Simulation summary

- ScAlGa2O6 in Cm: PBE calculated band gap 3.14 eV
- 3R-MoS2 in R3m: HSE06@PBE calculated band gap 1.23 eV